| formula | system | method | remark | result |
|---|---|---|---|---|
| bare Ru(0001) | bis(ethylcyclopentadienyl)ruthenium adsorbed on a full inhibitor layer of (3-aminopropyl)triethoxysilane (bound by APTES → SiC9H22NO3* + ½ H2; 1.3 per nm²), 1.57 nm² cell, gas at 10 Pa | transition-state theory on optB88-vdW//r²SCAN+rVV10 | not checked against measurements; with estimated vibrations | log10 of the equilibrium fractional coverage by the intact molecule, ignoring reactions (250 °C) -3.9 |
| amorphous HfO2 with 6.7 OH per nm² | HfCl4 adsorbed on a full inhibitor layer of trichloro(propyl)silane (bound by Si(nPr)Cl3 + H* → SiC3H7Cl2* + HCl; 2.5 per nm²), less one molecule per cell,, 1.19 nm² cell, gas at 10 Pa | transition-state theory on r²SCAN+rVV10 | not checked against measurements; one patch of a glass that a learned potential made; with estimated vibrations | log10 of the equilibrium fractional coverage by the intact molecule, ignoring reactions (250 °C) 0.0 |
| a-SiO2 slab with 4.1 surface OH per nm² | (cyclopentadienyl)tris(dimethylamido)hafnium adsorbed on a full inhibitor layer of octylphosphonic acid (bound by OctPO3H2 + OH* → PC8H18O3* + H2O; 4.1 per nm²), less one molecule per cell,, A = 1.45 nm², P = 10 Pa | transition-state theory on HSE06-D3(BJ)//r²SCAN+rVV10 | not checked against measurements; one patch of a glass that a learned potential made; the reference layer relaxed to a lower form; the slab has a lower form; with estimated vibrations | log10 of the equilibrium fractional coverage by the intact molecule, ignoring reactions (250 °C) -8.4 |
| a-InGaZnO4 slab with 6.9 surface OH per nm² | tetrakis(tert-butoxo)hafnium adsorbed, A = 2.33 nm², P = 10 Pa | transition-state theory on ωB97M-V//r²SCAN+rVV10 | not checked against measurements; includes a rearrangement of the surface; one patch of a glass that a learned potential made; the adsorbed molecule has a nearly broken bond; the slab has a lower form | log10 of the equilibrium fractional coverage by the intact molecule, ignoring reactions (250 °C) 0.0 |
| hydroxylated m-ZrO2(-111) with 4.5 × 10¹⁴ bridging OH/cm² | tricarbonyl(trimethylenemethane)ruthenium adsorbed on a full inhibitor layer of ethanol (bound by EtOH + OH* → C2H5O* + H2O; 4.5 per nm²), less one molecule per cell,, A = 1.33 nm², P = 10 Pa | transition-state theory on rev-vdW-DF2//r²SCAN+rVV10 | not checked against measurements; with estimated vibrations | log10 of the equilibrium fractional coverage by the intact molecule, ignoring reactions (250 °C) -6.9 |
| amorphous MoO3 with 4.1 × 10¹⁴ OH/cm² (model of Mo native oxide) | H2O adsorbed on a full inhibitor layer of 3-hexyne (bound by hexyne + H* → C6H11*; 2.7 per nm²), A = 1.46 nm², P = 10 Pa | transition-state theory on r²SCAN+rVV10 | this method missed its lab check on layers' densities and losses; one patch of a glass that a learned potential made | log10 of the equilibrium fractional coverage by the intact molecule, ignoring reactions (250 °C) -3.6 |
| bare TiN(100) | bis(ethylcyclopentadienyl)ruthenium adsorbed on a full inhibitor layer of (dimethylamino)dimethyl(octyl)silane (bound by SiMe2(nOct)(NMe2) → SiC12H28N* + ½ H2; 1.1 per nm²), 1.78 nm² cell, gas at 10 Pa | transition-state theory on r²SCAN+rVV10 | not checked against measurements; its electronic state is in doubt; with estimated vibrations | log10 of the equilibrium fractional coverage by the intact molecule, ignoring reactions (250 °C) -8.6 |
| bare Cu(100) slab | MoCl5 adsorbed on a full inhibitor layer of (dimethylamino)trimethylsilane (bound by SiMe3(NMe2) → SiC5H14N* + ½ H2; 2.0 per nm²), less one molecule per cell,, A = 1.01 nm², P = 10 Pa | transition-state theory on optB88-vdW//r²SCAN+rVV10 | not checked against measurements; with estimated vibrations | log10 of the equilibrium fractional coverage by the intact molecule, ignoring reactions (400 °C) 0.0 |
| bare Rh(111) slab | tetrakis(dimethylamido)hafnium adsorbed on a full inhibitor layer of aniline (bound by aniline → C6H6N* + ½ H2; 3.0 per nm²), less one molecule per cell,, A = 0.99 nm², P = 10 Pa | transition-state theory on rev-vdW-DF2//r²SCAN+rVV10 | not checked against measurements; its electronic state is in doubt; r2SCAN+rVV10's magnetism here may be an artefact; with estimated vibrations | log10 of the equilibrium fractional coverage by the intact molecule, ignoring reactions (250 °C) -8.1 |
| bare cubic TaN(100), distorted | HfCl4 adsorbed on a full inhibitor layer of (dimethylamino)trimethylsilane (bound by SiMe3(NMe2) → SiC5H14N* + ½ H2; 1.9 per nm²), 1.54 nm² cell, gas at 10 Pa | transition-state theory on optB88-vdW//r²SCAN+rVV10 | not checked against measurements; its electronic state is in doubt; the ideal slab's distortion is peculiar to this cell; with estimated vibrations | log10 of the equilibrium fractional coverage by the intact molecule, ignoring reactions (250 °C) 0.0 |
| amorphous Al2O3 with 7.2 OH per nm², carrying the product of O-H* + Ru(acac)2(CO)2 → O-Ru(acac)(CO)2* + Hacac | H2 adsorbed, A = 2.22 nm², P = 10 Pa | transition-state theory on rev-vdW-DF2//r²SCAN+rVV10 | not checked against measurements; one patch of a glass that a learned potential made; the slab has a lower form | log10 of the equilibrium fractional coverage by the intact molecule, ignoring reactions (250 °C) -5.1 |
| bare W(110) | triethylaluminium adsorbed on a full inhibitor layer of aniline (bound by aniline → C6H6N* + ½ H2; 2.7 per nm²), less one molecule per cell,, 1.48 nm² cell, gas at 10 Pa | transition-state theory on rev-vdW-DF2//r²SCAN+rVV10 | not checked against measurements; with estimated vibrations | log10 of the equilibrium fractional coverage by the intact molecule, ignoring reactions (250 °C) -0.1 |